Simulation summary

CaZnSbH (R-3m), (11-20) surface, 10.8 Å film by HISS+SOC (remark: doubtful: it includes the strain energy of another functional's geometry) => γ_surf 0.5 J m-2
orthorhombic GaNiV4(010) surface (No. 65), 12.4 Å slab by PET-OMAD-S (machine-learned potential) => γ_surf 3.3 J m-2
beta-Ni2P2O7(110) surface, 9.9 Å slab by r2SCAN+rVV10 (remark: not the ground state; doubtful: it includes the strain energy of another functional's geometry) => γ_surf 0.8 J m-2
orthorhombic PdRu5Zr6(001) surface (No. 71), 6.9 Å slab by r2SCAN+rVV10 (remark: doubtful: it includes the strain energy of another functional's geometry) => γ_surf 2.4 J m-2